Computed values

otherwise clean (10-10)-oriented InN surface, reaction CH3* + H* → CH4(g) (recombinative desorption) at two bonded surface atoms (In-CH3 and N-H), A = 1.61 nm² per surface cell by rev-vdW-DF2//r2SCAN+rVV10 (remark: not checked against measurements) → net reaction energy to the desorbed, separated products 1.42 eV, ΔE<sub>rxn</sub> (adsorbed products, before desorption) 1.24 eV, ΔE<sub>des</sub> of the gaseous product 0.18 eV
protolytic ligand substitution of SnCl<sub>4</sub>(g) with CH<sub>3</sub>CH(CH<sub>3</sub>)OH(g) that produces Sn(CH<sub>3</sub>CH(CH<sub>3</sub>)O)Cl<sub>3</sub>(g) and releases HCl(g) by transition-state theory with Eckart tunneling on CCSD(T)//ωB97X-D3(BJ) (remark: the same calculation in ωB97M-V missed its lab check on rates; its basis overbinds saddles with such heavy atoms, so the barrier is probably too low) → decadic logarithm of the reaction rate constant in cm³ per molecule per second at 100 °C in the high-pressure limit -20.4, decadic logarithm of the reaction rate constant in cm³ per molecule per second at 200 °C in the high-pressure limit -19.3, decadic logarithm of the reaction rate constant in cm³ per molecule per second at 300 °C in the high-pressure limit -18.5, decadic logarithm of the reaction rate constant in cm³ per molecule per second at 400 °C in the high-pressure limit -18.0
bare p(2×2) buckled-dimer (100) surface of silicon modified by adding 5.1 HBr per square nanometer, recoil ejection of SiHBr from the surface, 10.37 eV center-of-mass recoil of SiHBr along the outward normal, with its Si atom 2.12 Å below the highest atom and 2 Si-Si bonds to the substrate, cell area 1.18 nm², T = 0 K, one trajectory by r2SCAN molecular dynamics → force on SiHBr at 121.1 fs (positive back toward the surface) 0.52 eV/Å, force on SiHBr at 147.5 fs (positive back toward the surface) 0.20 eV/Å
alpha-alumina, substitutional La impurity at the Al site complexed with an O vacancy, total spin moment of 1 μB in the -1 charge state and 0 μB in the -2 charge state by DD-r2SCAN (remark: the spin is unsure) → (-1/-2) level relative to the valence band maximum 9.20 eV, (-1/-2) level's depth below the conduction band minimum 0.95 eV